DFT results

formula  symmetry  method  band gap Eg including spin-orbit coupling (r2SCAN) [eV]
Fr5TlF6  C2/m, no. 12  r²SCAN + spin-orbit coupling  4.85
KCa2NpO6  R3, no. 146  r²SCAN + spin-orbit coupling  1.24
Ba6Rh2PBr3  C2/m, no. 12  r²SCAN + spin-orbit coupling  1.15
WNBr3  P-1, no. 2  r²SCAN + spin-orbit coupling  1.49
Ca(BF4)F  C2/c  r²SCAN + spin-orbit coupling  7.69
K2TiSi6O15  Cc, no. 9  r²SCAN + spin-orbit coupling  4.08
Cd3AsI3  Pm, no. 6  r²SCAN + spin-orbit coupling  1.41
KYGeCl6  P-31c, no. 163  r²SCAN + spin-orbit coupling  4.42
CsAgAu2Se2  C2/m, no. 12  r²SCAN + spin-orbit coupling  1.60
C10H18N2O7  Pc, no. 7  r²SCAN + spin-orbit coupling  5.33
Ba3SiS5  Pnma, no. 62  r²SCAN + spin-orbit coupling  3.24
C12H17N3O3  P-1, no. 2  r²SCAN + spin-orbit coupling  2.07